{"compound": "ordered Ba0.25Sr0.75Mg2", "space_group": "No. 156", "method": "r²SCAN", "E_form [eV/atom]": -0.10}
{"compound": "CoInUS3 (cobalt indium uranium sulfide)", "space_group": "No. 63", "method": "r²SCAN", "E_form [eV/atom]": -1.06}
{"compound": "CrZrTiO6 (chromium zirconium titanium oxide)", "space_group": "No. 102", "method": "r2SCAN+U", "E_form [eV/atom]": -2.97}
{"compound": "Sc-Mg-Ir-In compound Sc2MgIr4In", "space_group": "No. 123", "method": "r²SCAN", "E_form [eV/atom]": -0.76}
{"compound": "Cs2KYCl6 (cesium potassium yttrium chloride)", "space_group": "No. 14", "method": "r2SCAN+rVV10", "E_form [eV/atom]": -2.55}
{"compound": "MgZrV2O6 (magnesium zirconium vanadium oxide)", "space_group": "No. 1", "method": "r2SCAN+U", "E_form [eV/atom]": -2.97}
{"compound": "CuCrRuO6 (copper chromium ruthenium oxide)", "space_group": "No. 163", "method": "r²SCAN", "E_form [eV/atom]": -1.23}
{"compound": "Ca3Ni2Si2", "space_group": "Pbcm", "method": "r²SCAN", "E_form [eV/atom]": -0.53}
{"compound": "Ag5OF5", "space_group": "C2/m", "method": "r²SCAN", "E_form [eV/atom]": -0.99}
{"compound": "Ba3ZrRuO7 (barium zirconium ruthenium oxide)", "space_group": "No. 107", "method": "r²SCAN", "E_form [eV/atom]": -2.82}
{"compound": "LuCuOS", "space_group": "No. 129", "method": "r²SCAN", "E_form [eV/atom]": -2.18}
{"compound": "RbCrSnTe3", "space_group": "P21/m", "method": "r2SCAN+rVV10", "E_form [eV/atom]": -0.62}
{"compound": "Ag-Ga-Al compound Ag3GaAl2", "space_group": "No. 59", "method": "r²SCAN", "E_form [eV/atom]": -0.02}
{"compound": "Cs2PbAs2S6", "space_group": "No. 164", "method": "r2SCAN+rVV10", "E_form [eV/atom]": -0.67}
{"compound": "ScCoBN", "space_group": "No. 129", "method": "r²SCAN", "E_form [eV/atom]": -1.16}
{"compound": "FeSc7Cl12", "space_group": "R-3", "method": "r²SCAN", "E_form [eV/atom]": -2.03}
{"compound": "Gd2O2(SeO4)", "space_group": "No. 121", "method": "r²SCAN", "E_form [eV/atom]": -2.44}
{"compound": "Ni2FeTe2 (nickel iron telluride)", "space_group": "No. 11", "method": "r²SCAN", "E_form [eV/atom]": -0.12}
{"compound": "Mg-Ru-Ag-In compound Mg3RuAg2In3", "space_group": "No. 189", "method": "r²SCAN", "E_form [eV/atom]": -0.16}
{"compound": "CoV4S8 (cobalt vanadium sulfide)", "space_group": "No. 194", "method": "r²SCAN", "E_form [eV/atom]": -1.02}
{"compound": "TiCuGe (titanium copper germanide)", "space_group": "No. 189", "method": "r²SCAN", "E_form [eV/atom]": -0.46}
{"compound": "Ca2CoTe4O10Cl2", "space_group": "No. 2", "method": "r2SCAN+U", "E_form [eV/atom]": -1.76}
{"compound": "Na2FePdO4 (sodium iron palladium oxide)", "space_group": "No. 10", "method": "r2SCAN+U", "E_form [eV/atom]": -1.42}
{"compound": "Nb4WSe10", "space_group": "R3m", "method": "r2SCAN+rVV10", "E_form [eV/atom]": -0.92}